B2GP-PLYP-D3(BJ)//ωB97X-D3(BJ) predicts that the gas-phase dissociation HfCp(OH) → Hf(OH) + Cp (remark: not checked against measurements) has a bond dissociation energy at 0 K of 4.42 eV.
ωB97M(2)//PBE0-D3(BJ) predicts that the gas-phase reaction AsMe2(CF3) → AsMe2 + CF3 has a bond dissociation enthalpy at 298 K of 289.1 kJ/mol.
RPBE on r2SCAN geometries predicts that Ni migration by the vacancy mechanism in CuAl2 (I4/mcm) (on Al's site, paired with a vacancy of Al) (remark: not checked against measurements; activation energies built on it missed their lab check) has a migration barrier (within the (001) plane) of 0.85 eV, a upper bound on the migration barrier (in all three dimensions) of 0.88 eV and a top of the highest hop in which the guest moves (above the lowest guest-vacancy pair) of 0.85 eV.
r2SCAN + T-matrix and Boltzmann transport predicts that an iron atom occupying an aluminum lattice site in wurtzite AlN (isotropic average, defect density 1e20 cm-3, -1 charge state, 4 unpaired spins, electron-phonon scattering not included) (remark: this method missed its lab check on dopants that give free carriers; the defect's scattering is probably a little low; leaves out scattering by the defect's spin or reorientation) has a lattice thermal conductivity at 300 K (with only the defect's force-constant change) of 196 W/(m K).
RPBE//rev-vdW-DF2 gives CCHCHCHC on Si-terminated Mo5Si3(110) (remark: the same calculation in rev-vdW-DF2 missed its lab check) a formation energy (against CH4(g) and H2(g)) of 7.25 eV.
scalar-relativistic r2SCAN predicts that a single gas-phase pair of neutral Zn and Pb atoms (unrestricted formalism, lowest electronic state obtained) has an expectation value of S² (0.8 Å apart) of 0.00, an expectation value of S² (0.9 Å apart) of 0.00, an expectation value of S² (1 Å apart) of 2.01, an expectation value of S² (1.1 Å apart) of 2.01, an expectation value of S² (1.2 Å apart) of 2.01 and an expectation value of S² (1.3 Å apart) of 2.01.
HSE06 on r2SCAN geometries predicts that a Zn atom (bonded to 3 O; 2.33 Å from the defect) at interstitial H (charge -1; as a hydroxyl; nearest metals Zn at 2.3 Å, In at 2.5 Å, In at 2.6 Å, In at 3.0 Å and Ga at 3.5 Å) in underdense amorphous InGaZnO4 of density 5.53 g/cm³ (remark: such values missed their lab check; a learned potential made the glass; metals trap two of the electrons, and in HSE06 such forms are almost never as stable as charge +1; includes a lasting rearrangement of the glass) has a quadrupole coupling C_Q of ⁶⁷Zn of 48.2 MHz.
r2SCAN gives an O atom (bonded to 2 In and 1 Ga; 1.80 Å from the defect) at an O vacancy holding one H (charge -1; as H on metal; the missing O was bonded to 2 In and 2 Ga; nearest metals Ga at 1.8 Å, Ga at 2.2 Å, In at 2.3 Å, In at 2.3 Å and Ga at 3.4 Å) in amorphous In-Ga-Zn oxide (In:Ga:Zn = 4:1:1) (remark: such values missed their lab check; a learned potential made the glass; the structure isn't a minimum in HSE06; it may ionize in a larger cell; metals trap two of the electrons, and in HSE06 such forms are almost never as stable as charge +1) a quadrupole coupling C_Q of ¹⁷O of 6.09 MHz and a field-gradient asymmetry η of 0.06.